Computed values

With PBEsol ΔSCF on r2SCAN+rVV10 geometries, we obtain for a C atom (in C2H4; bonded to 2 H and C, and to C of the surface) of reacted C2H4 (turned into C3H7 (with CH3 from the slab, on Si)) on SiO2 (amorphous, Si-CH3 coverage 4.1 nm⁻²) (adsorbed at an areal density of 0.69/nm²) (remark: not checked against measurements; one small patch, and a learned potential made the glass; other products may be lower) a C 1s core-level shift (CLS) from the line of C with bonds to 2 H and to C in gas-phase C2H4 of -1.10 eV.